formula  space group  system  theory  remark  principal component of A(¹⁷⁷Hf) with the smallest absolute value [MHz]  ¹⁷⁷Hf A-tensor eigenvalue of intermediate magnitude [MHz]  largest-magnitude principal value of the ¹⁷⁷Hf hyperfine tensor [MHz]
monoclinic HfO2  P21/c  interstitial silver atom, charge +2, spin 1/2, about Ci symmetry, nucleus: Hf with 7 O at 2.03 to 2.25 Å and 1 Ag at 2.59 Å, 2.59 Å from the atom with the most spin, mean of 2 alike  HSE06 hybrid DFT  hardly checked against measurements for such a metal; the isotropic part lacks core polarization  -8.48  -9.05  -10.6
HfSiO4  I41/amd  P on Si's site next to a vacancy of Si, charge 0, spin 1/2, about C1 symmetry, nucleus: Hf with 8 O at 1.94 to 2.39 Å, 4.29 Å from the atom with the most spin  HSE06 hybrid DFT  the isotropic part lacks core polarization  5.43  5.53  7.29